Calculated properties

At the r2SCAN level, ZrFe4P2 (P42/mnm) shows a volume per atom of 12.8 Å³ per atom.
At the HSE06 level, antimony incorporated on the germanium sublattice in GePdS$_{3}$ (C2/m) shows a trap level E$_{t}$ − E$_{v}$ (+/0) of 1.47 eV, a donor ionization energy (+/0) of 0.75 eV, an acceptor ionization energy (0/−) of 1.77 eV and a trap depth E$_{c}$ − E$_{t}$ (0/−) of 0.46 eV.
According to r²SCAN+rVV10 with HSE06 band edges, tin incorporated on the bismuth sublattice in BiTe$_{2}$Tl (R$\bar{3}$m) has an acceptor ionization energy (0/−) of 0.00 eV and a trap depth E$_{c}$ − E$_{t}$ (0/−) of 0.67 eV.
According to r2SCAN, a dilute In dopant in β-Mo$_{2}$N (remark: it replaces Mo) has a dissolution enthalpy under solute-saturated conditions of 1.71 eV and a volume change of 5.3 Å³ per solute atom.
At the r²SCAN+rVV10 with HSE06 band edges level, nitrogen incorporated on the selenium sublattice in ordered CdSe$_{0.25}$S$_{0.75}$ (R3m) (remark: further charges may be stable) shows a no. of unpaired electrons for defect charge 0 of 1 and a no. of unpaired electrons for defect charge -1 of 0.00.
According to r2SCAN, the (100) facet of N$_{2}$O$_{3}$Ti$_{3}$ (Cmcm) (terminated by N2O3Ti3 over N2O3Ti3) has a specific surface energy of 1.07 J/m².
According to HSE06, the arsenic-beryllium pair (As$_\text{Ga}$–Be$_\text{Ga}$) in zinc-blende AsGa (F$\bar{4}$3m) (remark: shallow levels aren't counted) has a max. stable charge state of 1 e and a minimum stable charge of -1 e.
According to r²SCAN+rVV10, a neutral silicon vacancy in Ga$_{2}$SiTe (I$\bar{4}$2d) (in the silicon-rich limit) has a variation of the total magnetic moment of 0.0 Bohr magnetons.
At the r²SCAN with HSE06 band edges level, nitrogen incorporated on the oxygen sublattice in Ga$_{2}$O$_{4}$Sr (P2$_{1}$/c) (on the 4e position, fractional coordinates 0.45, 0.14, 0.47) shows a ZPL (h⁺ capture at q = -1) of 2.98 eV, a relaxation energy for hole capture in charge state -1 of 1.62 eV, a mean energy of the phonons coupled to hole capture by a centre of charge -1 of 40 meV, a Huang–Rhys factor S (lower bound, hole capture, q = -1) of 40.2, a classical NMP hole-capture barrier (initial charge state -1) of 0.28 eV and a luminescence peak if a centre of charge -1 captures a hole radiatively of 1.36 eV.
According to r2SCAN, a neutral uranium vacancy in Al$_{4}$CoU (P$\bar{6}$2m) (in the uranium-rich limit) has a formation energy of 2.75 eV.
According to DD-RSH-CAM, hydrogen at an interstitial site in tetragonal zircon BiO$_{4}$V (I4$_{1}$/amd) (remark: further charges may be stable) has a trap level E$_{t}$ − E$_{v}$ (+/0) of 2.20 eV and a donor ionization energy (+/0) of 2.48 eV.
At the r²SCAN with HSE06 band edges level, chlorine incorporated on the oxygen sublattice in O$_{4}$VY (Cmcm) (8f (0, 0.26, 0.06)) (remark: further charges may be stable) shows a no. of unpaired electrons for defect charge +1 of 0.00 and a no. of unpaired electrons for defect charge 0 of 1.
According to r²SCAN+rVV10, the (100) facet of Al$_{2}$BaTe$_{4}$ (P4/nbm) (terminated by 2 Te over BaAl$_{2}$) has an isotropic part of the surface stress tensor (positive for tension) of 0.5 N/m.
According to r²SCAN with HSE06 band edges, Mg on Al's site in TlAlGeS3 (P21/m) (in the growth that favours it most) has a defect formation energy at the valence band maximum (q = 0) of 0.41 eV and a defect formation energy at the valence band maximum (q = -1) of 0.42 eV.
According to HSE06, the hafnium-vacancy pair (Hf$_\text{Zr}$–V$_\text{O}$) in monoclinic O$_{2}$Zr has a trap level E$_{t}$ − E$_{v}$ (2+/+) of 3.71 eV, a trap depth E$_{c}$ − E$_{t}$ (2+/+) of 1.50 eV, a trap level E$_{t}$ − E$_{v}$ (+/0) of 4.01 eV, a donor ionization energy (+/0) of 1.19 eV, an acceptor ionization energy (0/−) of 4.98 eV and a trap depth E$_{c}$ − E$_{t}$ (0/−) of 0.22 eV.
According to r2SCAN, the (11-1) surface of InF2 (C2/c) (ending in F over half a plane of In and F) has a specific surface energy of 0.41 J/m².
According to r²SCAN with HSE06 band edges, Mg on Sc's site in Y3ScO6 (Ia-3) (in the growth that favours it most) has a defect formation energy at the valence band maximum (q = +1) of 1.69 eV, a defect formation energy at the valence band maximum (q = 0) of 2.06 eV and a defect formation energy at the valence band maximum (q = -1) of 3.08 eV.
At the HSE06 level, a statistically disordered mixed crystal of MoSe$_{1.943}$O$_{0.057}$ (R3m) shows a calculated electronic band gap of 1.44 eV.
At the DD-RSH-CAM level, a zinc vacancy in AlAsSeZn (R3m) (remark: further charges may be stable) shows a trap level E$_{t}$ − E$_{v}$ (−/2−) of 1.33 eV and a trap depth E$_{c}$ − E$_{t}$ (−/2−) of 1.51 eV.
According to r²SCAN+rVV10, the (120) facet of smirnite (Bi$_{2}$O$_{5}$Te) (terminated by Te over BiO) has a calculated surface gap of 2.48 eV.
According to r2SCAN, interstitial vanadium diffusion in diamond-cubic Ge (charge state +1, unpaired electrons: 4) has a migration barrier for 3D percolation of 0.66 eV.
At the r²SCAN+rVV10 level, the (112) surface of PaCl4 (I41/amd) (ending in Cl over Cl and Pa) shows a Cl surface-atom displacement along the outward normal, referenced to the slab center of -0.01 angstrom.
At the r²SCAN+U level, MnNiO$_{6}$Sc$_{2}$ (P2$_{1}$/c) shows a magnetic moment of 0.50 Bohr magnetons per atom.
According to HSE06, interstitial Ta in α-AlF3 (R-3c) has a trap level E$_{t}$ − E$_{v}$ (+/0) of 8.19 eV, a donor ionization energy (+/0) of 2.33 eV, an acceptor ionization energy (0/−) of 9.13 eV, a trap depth E$_{c}$ − E$_{t}$ (0/−) of 1.39 eV, a trap level E$_{t}$ − E$_{v}$ (−/2−) of 9.35 eV and a trap depth E$_{c}$ − E$_{t}$ (−/2−) of 1.17 eV.